Calculated properties

PBEsol predicts that the band of the Si-O stretch of O bonded to Hf and Si (mixed with the Hf-O stretch of O bonded to Hf and Si; one mode per cell) at the reacting site after the step O-SiMe3* + HfCl4 → O-HfCl3* + SiMe3Cl (earlier: SiMe3(NMe2) binds at O-H and loses NMe2 as HNMe2) on α-cristobalite SiO2(101) with 4.9 single silanols per nm² (1.6 nm² cell) (remark: the product may have lower forms) has a mean length of the stretching bonds of 1.629 Å.